At the CHGNet 0.3.0 (machine-learned potential) level, InN (Pa-3) shows a minimum optical phonon frequency ω$_{min}$ at the Γ point (imaginary modes negative) of 48.72 cm-1.